* Si85C7H8 glass (mass density 2.114 g cm⁻³): r2SCAN+rVV10 (remark: a learned potential made the glass; this method failed its lab check; its conductivities tend to be low) Allen-Feldman thermal conductivity at 100 K 0.391 W/(m·K), Allen-Feldman thermal conductivity at 150 K 0.510 W/(m·K), Allen-Feldman thermal conductivity at 200 K 0.577 W/(m·K), Allen-Feldman thermal conductivity at 250 K 0.616 W/(m·K), Allen-Feldman thermal conductivity at 400 K 0.666 W/(m·K), Allen-Feldman thermal conductivity at 500 K 0.679 W/(m·K)
* Si45N55 glass (mass density 3.016 g cm⁻³): r2SCAN+rVV10 (remark: a learned potential made the glass; this method failed its lab check; its conductivities tend to be low) Allen-Feldman thermal conductivity at 600 K 1.81 W/(m·K)
* Hf0.82Zr0.1La0.08O0.94N0.68 glass: r2SCAN+rVV10 (remark: a learned potential made the glass; this method failed its lab check; its conductivities tend to be low) Allen-Feldman thermal conductivity at 600 K 0.928 W/(m·K)
* amorphous Sb23Se39Te38: r2SCAN+rVV10 (remark: a learned potential made the glass; this method failed its lab check; its conductivities tend to be low) Allen-Feldman thermal conductivity at 100 K 0.140 W/(m·K), Allen-Feldman thermal conductivity at 150 K 0.146 W/(m·K), Allen-Feldman thermal conductivity at 200 K 0.148 W/(m·K), Allen-Feldman thermal conductivity at 250 K 0.149 W/(m·K), Allen-Feldman thermal conductivity at 400 K 0.151 W/(m·K), Allen-Feldman thermal conductivity at 500 K 0.151 W/(m·K)
* Ga15Ge20Se65 glass: r2SCAN+rVV10 (remark: a learned potential made the glass; this method failed its lab check; its conductivities tend to be low) Allen-Feldman thermal conductivity at 600 K 0.177 W/(m·K)
* amorphous Si91H9 at 2.364 g/cm³: r2SCAN+rVV10 (remark: a learned potential made the glass; this method failed its lab check; its conductivities tend to be low) Allen-Feldman thermal conductivity at 600 K 0.771 W/(m·K)
* Si37C38H25 glass (mass density 1.793 g cm⁻³): r2SCAN+rVV10 (remark: a learned potential made the glass; this method failed its lab check; its conductivities tend to be low) Allen-Feldman thermal conductivity at 600 K 0.786 W/(m·K)
* 40.9In2O3-48.5SnO2-10.6Ga2O3 glass (mol%): r2SCAN+rVV10 (remark: a learned potential made the glass; this method failed its lab check; its conductivities tend to be low) Allen-Feldman thermal conductivity at 600 K 0.910 W/(m·K)
* 43.8In2O3-46.2MgO-10Al2O3 glass (mol%): r2SCAN+rVV10 (remark: a learned potential made the glass; this method failed its lab check; its conductivities tend to be low) Allen-Feldman thermal conductivity at 100 K 0.408 W/(m·K), Allen-Feldman thermal conductivity at 150 K 0.565 W/(m·K), Allen-Feldman thermal conductivity at 200 K 0.678 W/(m·K), Allen-Feldman thermal conductivity at 250 K 0.756 W/(m·K), Allen-Feldman thermal conductivity at 400 K 0.876 W/(m·K), Allen-Feldman thermal conductivity at 500 K 0.911 W/(m·K)
* 87.2HfO2-10.3SiO2-2.6Al2O3 glass (mol%): r2SCAN+rVV10 (remark: a learned potential made the glass; this method failed its lab check; its conductivities tend to be low) Allen-Feldman thermal conductivity at 100 K 0.383 W/(m·K), Allen-Feldman thermal conductivity at 150 K 0.532 W/(m·K), Allen-Feldman thermal conductivity at 200 K 0.649 W/(m·K), Allen-Feldman thermal conductivity at 250 K 0.736 W/(m·K), Allen-Feldman thermal conductivity at 400 K 0.879 W/(m·K), Allen-Feldman thermal conductivity at 500 K 0.925 W/(m·K)
* 19Ga2O3-35.7SnO2-25ZnO-20.2ZrO2 glass (mol%): r2SCAN+rVV10 (remark: a learned potential made the glass; this method failed its lab check; its conductivities tend to be low) Allen-Feldman thermal conductivity at 100 K 0.463 W/(m·K), Allen-Feldman thermal conductivity at 150 K 0.624 W/(m·K), Allen-Feldman thermal conductivity at 200 K 0.735 W/(m·K), Allen-Feldman thermal conductivity at 250 K 0.813 W/(m·K), Allen-Feldman thermal conductivity at 400 K 0.934 W/(m·K), Allen-Feldman thermal conductivity at 500 K 0.971 W/(m·K)
* As25Sn7Se68 glass: r2SCAN+rVV10 (remark: a learned potential made the glass; this method failed its lab check; its conductivities tend to be low) Allen-Feldman thermal conductivity at 600 K 0.150 W/(m·K)
* 74HfO2-26TiO2 glass (mol%): r2SCAN+rVV10 (remark: a learned potential made the glass; this method failed its lab check; its conductivities tend to be low) Allen-Feldman thermal conductivity at 600 K 1.05 W/(m·K)
* 59TiO2-41PbO glass (mol%): r2SCAN+rVV10 (remark: a learned potential made the glass; this method failed its lab check; its conductivities tend to be low) Allen-Feldman thermal conductivity at 600 K 0.781 W/(m·K)
* 48.9SiO2-23.7Nb2O5-20.1Ta2O5-7.2PbO glass (mol%): r2SCAN+rVV10 (remark: a learned potential made the glass; this method failed its lab check; its conductivities tend to be low) Allen-Feldman thermal conductivity at 600 K 0.747 W/(m·K)
* 72.9Nb2O5-14Ga2O3-13.1TiO2 glass (mol%): r2SCAN+rVV10 (remark: a learned potential made the glass; the cells have voids; this method failed its lab check; its conductivities tend to be low) Allen-Feldman thermal conductivity at 600 K 0.906 W/(m·K)